## Nb6Pt3CuNi2 (C2/m)
rev-vdW-DF2 results
calculated band gap Eg: 0.00 eV